- Pb4Zn3S7 (space group R3m): DFT-PBEsol V/N 21.1 Å³/atom
- Ta₅Cr₄Mo (space group #123): r2SCAN+rVV10 V/N 14.9 Å³/atom